{"compound": "C3Si7", "space_group": "R3m", "method": "PBEsol", "near-Fermi-level density of states (DOS, window half-width ≈ 0.2 eV) [states/eV per atom]": 0.241}
{"compound": "ZnCdPdSc", "space_group": "F-43m", "method": "LDA", "near-Fermi-level density of states (DOS, window half-width ≈ 0.2 eV) [states/eV per atom]": 0.585, "average Fermi velocity [10⁵ m/s]": 5.482}
{"compound": "MAX-phase GaV2C", "system": "(0001) in-plane biaxial strain of +1.5%", "method": "HSE06", "near-Fermi-level density of states (DOS, window half-width ≈ 0.2 eV) [states/eV per atom]": 0.423, "energy difference ΔE with respect to the unstrained lattice [meV/atom]": 6.404, "avg. in-plane stress (+ = tension) [GPa]": 5.356}
{"compound": "Y2PdSi", "space_group": "Amm2", "method": "HSE06", "near-Fermi-level density of states (DOS, window half-width ≈ 0.2 eV) [states/eV per atom]": 0.371, "average Fermi velocity [10⁵ m/s]": 4.003}
{"compound": "ScNb2Mn3", "space_group": "P4/mmm", "method": "HSE12s", "remark": "doubtful: the run may have ended in a false, metastable or unconverged electronic or spin state", "near-Fermi-level density of states (DOS, window half-width ≈ 0.2 eV) [states/eV per atom]": 0.430, "spin polarization near the Fermi level [%]": -45.01, "largest on-site spin moment [μB]": 4.357}
{"compound": "Ca2NbO4", "space_group": "I4/mmm", "method": "r2SCAN+rVV10", "near-Fermi-level density of states (DOS, window half-width ≈ 0.2 eV) [states/eV per atom]": 0.393}
{"compound": "Mg4PdAg2", "space_group": "R-3m", "method": "LDA (VWN)", "near-Fermi-level density of states (DOS, window half-width ≈ 0.2 eV) [states/eV per atom]": 0.376}
{"compound": "Zn2Sr3Ca", "space_group": "P4mm", "system": "at the lattice parameters of BaSr3Zn2", "method": "BEEF-vdW", "near-Fermi-level density of states (DOS, window half-width ≈ 0.2 eV) [states/eV per atom]": 0.962}
{"compound": "Au2CuZn4", "space_group": "R-3m", "method": "r2SCAN", "near-Fermi-level density of states (DOS, window half-width ≈ 0.2 eV) [states/eV per atom]": 0.264}
{"compound": "Pt2MnMgSr", "space_group": "I-4m2", "method": "r2SCAN", "remark": "not the ground state", "near-Fermi-level density of states (DOS, window half-width ≈ 0.2 eV) [states/eV per atom]": 0.354, "spin polarization near the Fermi level [%]": -22.09, "largest on-site spin moment [μB]": 4.223}
{"compound": "PdTiHf", "space_group": "P4/nmm", "system": "at the lattice parameters of HfTiCu", "method": "r2SCAN", "near-Fermi-level density of states (DOS, window half-width ≈ 0.2 eV) [states/eV per atom]": 0.747}
{"compound": "W5Ta3", "space_group": "Pmm2", "method": "HSE06", "near-Fermi-level density of states (DOS, window half-width ≈ 0.2 eV) [states/eV per atom]": 0.635}
{"compound": "CuAgCoTi", "space_group": "P4mm", "system": "2 GPa", "method": "PBEsol", "near-Fermi-level density of states (DOS, window half-width ≈ 0.2 eV) [states/eV per atom]": 0.905, "average Fermi velocity [10⁵ m/s]": 2.168, "polarization-averaged intraband plasma energy [eV]": 3.703, "Drude ħω_p (ab-plane component) [eV]": 4.086, "Drude plasma energy ħω_p along the c axis [eV]": 2.780, "orientation-averaged ρλ product [10⁻¹⁶ Ω m²]": 11.50}
{"compound": "Si4GeSn3", "space_group": "Pmm2", "system": "+1.6% biaxial strain in the (010) plane, other dimensions held", "method": "r2SCAN+SOC", "near-Fermi-level density of states (DOS, window half-width ≈ 0.2 eV) [states/eV per atom]": 0.022, "energy difference ΔE with respect to the unstrained lattice [meV/atom]": 6.639, "avg. in-plane stress (+ = tension) [GPa]": 2.505}
{"compound": "Ti3Ru", "space_group": "Immm", "system": "-1% biaxial strain in the (001) plane", "method": "r2SCAN", "near-Fermi-level density of states (DOS, window half-width ≈ 0.2 eV) [states/eV per atom]": 1.006, "average Fermi velocity [10⁵ m/s]": 2.752, "energy difference ΔE with respect to the unstrained lattice [meV/atom]": 2.946, "avg. in-plane stress (+ = tension) [GPa]": -3.093}
{"compound": "ZrLaN2", "space_group": "R-3m", "system": "at the lattice parameters of YZrN2", "method": "optB86b-vdW", "near-Fermi-level density of states (DOS, window half-width ≈ 0.2 eV) [states/eV per atom]": 0.233, "average Fermi velocity [10⁵ m/s]": 8.067}
{"compound": "Al2PtV", "space_group": "P4/mmm", "method": "HISS", "near-Fermi-level density of states (DOS, window half-width ≈ 0.2 eV) [states/eV per atom]": 0.530, "average Fermi velocity [10⁵ m/s]": 4.272, "elastic constant C11 [GPa]": 179.3, "elastic constant C12 [GPa]": 259.1, "elastic constant C13 [GPa]": 138.7, "elastic constant C33 [GPa]": 268.4}
{"compound": "LaCuP", "space_group": "P63/mmc", "system": "on the lattice of LaRhP", "method": "HSE06", "remark": "doubtful: the average over energy may be far from the value at the Fermi level itself, and can even change the other way", "near-Fermi-level density of states (DOS, window half-width ≈ 0.2 eV) [states/eV per atom]": 0.683}
{"compound": "InLaAlSr", "space_group": "P4mm", "method": "HSE06", "near-Fermi-level density of states (DOS, window half-width ≈ 0.2 eV) [states/eV per atom]": 0.457, "VRH shear modulus G [GPa]": 23.01, "VRH Young's modulus [GPa]": 57.57, "elastic constant C11 [GPa]": 54.63, "elastic constant C12 [GPa]": 26.85, "elastic constant C13 [GPa]": 33.53}
{"compound": "Nb3Zr3N4", "space_group": "R32", "system": "at the lattice parameters of Zr3Mo3N4", "method": "SG4", "near-Fermi-level density of states (DOS, window half-width ≈ 0.2 eV) [states/eV per atom]": 0.500}
{"compound": "Al4ZnPdY2", "space_group": "Amm2", "method": "PBEsol", "near-Fermi-level density of states (DOS, window half-width ≈ 0.2 eV) [states/eV per atom]": 0.350, "VRH shear modulus G [GPa]": 58.29, "VRH Young's modulus [GPa]": 145.1, "Poisson's ratio (Voigt–Reuss–Hill average)": 0.245, "vL (polycrystal) [km/s]": 5.786, "transverse acoustic velocity vT in polycrystalline form [km/s]": 3.364}
{"compound": "Lu2SbO2", "space_group": "I4/mmm", "system": "at the lattice parameters of La2SbO2", "method": "PBEsol", "near-Fermi-level density of states (DOS, window half-width ≈ 0.2 eV) [states/eV per atom]": 0.142, "polarization-averaged intraband plasma energy [eV]": 4.149, "Drude ħω_p (ab-plane component) [eV]": 5.080, "Drude plasma energy ħω_p along the c axis [eV]": 0.160, "orientation-averaged ρλ product [10⁻¹⁶ Ω m²]": 28.72, "(ρλ)_ab [10⁻¹⁶ Ω m²]": 19.16}
{"compound": "Ag4HfMg", "space_group": "Cmmm", "method": "PBEsol", "near-Fermi-level density of states (DOS, window half-width ≈ 0.2 eV) [states/eV per atom]": 0.406, "VRH shear modulus G [GPa]": 34.93, "VRH Young's modulus [GPa]": 95.04, "Poisson's ratio (Voigt–Reuss–Hill average)": 0.360, "vL (polycrystal) [km/s]": 4.000, "transverse acoustic velocity vT in polycrystalline form [km/s]": 1.868}
{"compound": "Mg2Sc6C", "space_group": "Fm-3m", "system": "on the lattice of Mg2Sc6O", "method": "r2SCAN", "near-Fermi-level density of states (DOS, window half-width ≈ 0.2 eV) [states/eV per atom]": 1.005}